DFT results

Formula	Symmetry	Case	Method	Remark	Result
triclinic Zn4HgSeTe4	P1	(001) plane strained biaxially by +2.4%, remaining dimensions unchanged	r2SCAN	-	directional harmonic mean hole mass ⟨1/m_h*⟩⁻¹ 0.181 mₑ; E_strained − E_unstrained 10.84 meV/atom; mean in-plane stress σ_∥ (positive = tensile) 2.488 GPa
orthorhombic CoPd5	Cmmm	P = 5 GPa	r2SCAN	-	highest spin magnetic moment among all atomic sites 2.325 μ_B
trigonal AcFeO6Br	P312	lattice parameters set to AcFeO6I values	r2SCAN	doubtful: the run may have ended in a false, metastable or unconverged electronic or spin state	DOS within ~0.2 eV of E_F 0.438 states/eV per atom; degree of spin polarisation around E_F -11.35 %; highest spin magnetic moment among all atomic sites 2.594 μ_B
α-MoB2	P6/mmm	+0.5% uniaxial strain along [1-100]	LDA	-	DOS within ~0.2 eV of E_F 0.474 states/eV per atom; average Fermi velocity 6.662 10⁵ m/s; E_strained − E_unstrained 0.356 meV/atom; stress along the uniaxial loading direction (positive for tension) 2.489 GPa
triclinic C10H8Br2Cl2As2Pt	P-1	-	HSE06+D3(BJ)	doubtful: the k-points may have missed a band edge, or a crossing of bands	directional harmonic mean hole mass ⟨1/m_h*⟩⁻¹ 2.479 mₑ
hexagonal RbKCsP	P6_3mc	-	HSE06	-	calculated energy gap 0.47 eV
rhombohedral Sn2Ge2Si3	R3m	-	r2SCAN	-	volume per atom 24.8 Å^3/atom
monoclinic PbGe3SSe3	Cm	-	HSE06	-	calculated smallest direct gap 0.544 eV